| compound | symmetry | case | method | remark | result |
|---|---|---|---|---|---|
| monoclinic HfO2(001) between Ti3AlC(001) electrodes | - | O atom (bonded to 1 Si at 1.67 Å and 2 Hf at 2.13 to 2.24 Å; bonded to the added Si; 4.4 Å into the monoclinic HfO2(001) from the electrode's outer plane) at Si on Hf's site (2.9 Å into the monoclinic HfO2(001) from the electrode's outer plane) in a stack | r2SCAN meta-GGA | one small model of the interface; the stack's own moments are left out | oxygen net charge from Bader partitioning of the ground-state density -1.54 e; change in the atom's electron count on creating its core hole, for bands within about 1 eV of the Fermi level 0.00 |
| t-phase Hf0.5Zr0.5O2 (P42/nmc) with 3.12% Be (cation-site basis) and 1.56% compensating O vacancies (O-site basis) | - | in-plane lattice fixed to the polar phase's (111) plane at +2% biaxial strain, most stable orientation of this phase, one Zr16Hf15BeO63 special quasirandom structure | r²SCAN+rVV10 | this method missed its lab check; the tetragonal cell is distorted, and is tetragonal only on average | film energy relative to the polar orthorhombic phase (Pca2_1) film -4.5 meV per formula unit |
| restructured a-Si3N4 with NH2 and NH | - | one impact of a neutral 5 eV O atom, incidence along the surface normal, lateral distance 1.12 Å to the N atom 4.2 Å below the top and 0.41 Å to the Si atom 5.2 Å below the top, slab temperature 0 K, at peak projectile force | r2SCAN meta-GGA | not checked against measurements; one trajectory, not a mean; a learned potential made the glass | relative potential energy (reference: substrate at rest, projectile far from the surface) 0.88 eV |
| H_i in a-Al-Sn-Zn-O (Al:Sn:Zn = 1:2:4) | - | - | HISS | a learned potential made the glass; not checked against measurements | site-to-site standard deviation of the minimum single-hop proton migration barrier to another O, q = +1 0.29 eV |
| single Ag adatom at a square-microfacet (A-type) step on the Ti(0001) surface | - | - | RPBE | - | E(step foot) − E(terrace) -0.322 eV |
| polar orthorhombic (Pca21) Hf0.5Zr0.5O2 with Sr on 6.25% of the cation sites and compensating vacancies on 3.12% of the O sites | - | (111)-oriented film at -2% epitaxial strain, biaxial, one Hf15Zr15Sr2O62 special quasirandom structure, uniform switching in which polar layers become spacers and vice versa | r²SCAN+rVV10 | not checked against measurements | polarization reversal barrier 71.1 meV per formula unit; end-point energy difference of the switching path (final minus initial) at fixed dopant arrangement 67.2 meV per formula unit; ½ΔP on switching, c-axis component 47.0 μC/cm²; out-of-plane spontaneous polarization 28.0 μC/cm² |
| slab of Ge(110) whose top-layer atoms are each capped with one H | - | etch step (*Ge)(*GeH)GeF2 → the surface without it + GeF2(g) (GeF2 leaving; once the site has reacted with 1 HF), 1.36 nm² surface cell | HSE06-D3(BJ)//r²SCAN+rVV10 | its k-points omit Γ, so the gap may be too wide | calculated electronic gap of the starting thin slab model, counting surface states 2.41 eV; highest occupied orbital energy of the initial slab on the absolute vacuum scale -5.41 eV; lowest unoccupied orbital energy of the initial slab on the absolute vacuum scale -3.01 eV; calculated electronic band gap of the thin slab in the transition structure, with surface states included 1.11 eV; calculated post-step slab gap (thin slab, incl. surface states, free of gaseous products) 1.76 eV; highest occupied orbital energy ε_HOMO of the slab relative to E_vac (post-step, any volatile product removed) -5.18 eV |
| antipolar orthorhombic (Pbca) HfO2 with Gd on 12.5% of the cation sites and compensating vacancies on 3.12% of the O sites | - | clamped to the polar phase's (001) plane at +2% biaxial strain, in its own lowest orientation, one quasi-random Hf28Gd4O62 cell | DFT (PBEsol) | not checked against measurements | shortest cell edge in the pseudocubic setting 4.985 angstrom; intermediate axis length of the pseudocubic unit cell 5.165 angstrom; longest edge of the pseudocubic cell 5.355 angstrom |
| reactant complex of the gas-phase ligand exchange SiH(N(CH3)2)3 + AlCl3 → SiCl(N(CH3)2)3 + AlHCl2 | - | in the singlet electronic state | ωB97X-D3(BJ) | - | r(Al–H) for the bond made in the reaction 2.85 angstrom; Mayer bond order of the Al–H bond formed in the reaction 0.00 |
| gaseous NiCl2(OH2) | - | name: aquadichloronickel | G0W0@ωB97X-D3(BJ)//ωB97X-D3(BJ) | not checked against measurements | binding energy of occupied level 25, counted from the highest, with levels of like energy grouped 24.1 eV; binding energy of occupied level 26, counted from the highest, with levels of like energy grouped 24.4 eV; binding energy of occupied level 27, counted from the highest, with levels of like energy grouped 34.7 eV |
| a bilayer of GaSe-type Ga2SeTe (Se-Ga-Ga-Te from the bottom) sliding from AbbA BaaB to AbbA CbbC stacking | - | sites lettered from the bottom, anions in capitals | r²SCAN+rVV10 | not checked against measurements; the shear stress is rough | peak interlayer shear stress (out of AbbA BaaB stacking) 243 MPa |
| 4-atom zinc cluster adsorbed on the hydrogen-passivated 4H-SiC(0001) surface (one H per outermost Si) | - | adsorbed without reacting with the surface | HSE06+D3(BJ)//r²SCAN+rVV10 | the same calculation in r2SCAN+rVV10 missed its lab check; a larger cell may hold a lower, longer shape | total energy difference, heaped or upright configuration minus flat-lying configuration -0.17 eV |
| gas-phase dissociative ionization e⁻ + As(NEt2)2(OH) → As(NEt2)(OH)⁺ + NEt2 + 2 e⁻ | - | - | B2GP-PLYP-D3(BJ)//ωB97X-D3(BJ) | not checked against measurements | thermodynamic energy threshold E_thr at 0 K 8.54 eV |
| TiN(111), with a full layer of NH in the places of the next N | - | etch step *NH + HF(g) → F (on 1 Ti) + *NH-H (HF splitting its H-F bond), 0.93 nm² cell | rev-vdW-DF2//r²SCAN+rVV10 | not checked against measurements; a lower path may exist; a surface atom is also pulled from its site | activation barrier relative to the adsorbed state 0.76 eV; TS energy relative to separated reactants 0.34 eV; activation barrier in the reverse direction 0.64 eV |
| CaF2 | Fm-3m | interstitial Pd | DD-RSH-CAM | a lower state may be missing; this method missed its lab check on levels | emission FWHM at 300 K for electron capture in charge state +2 0.95 eV |
| reaction Cu(dmap)2* → Cu(dmap)* + dmap* on Al-terminated θ-CuAl2(001) precovered with 21.9 Cu per nm² | - | 1.83 nm² cell, dmap: 1-dimethylamino-2-propoxide | r²SCAN+rVV10//rev-vdW-DF2 | the same calculation in rev-vdW-DF2 missed its lab check on clean surfaces' barriers; the surface itself rearranges; a bond is so stretched that an adsorbate may be little more than its pieces; the layer has a lower arrangement that the search missed; the saddle has no imaginary mode on a rigid slab; the layer rearranges into a lower form than its reference; the layer is metastable | Ea from the adsorbed reactant 0.23 eV |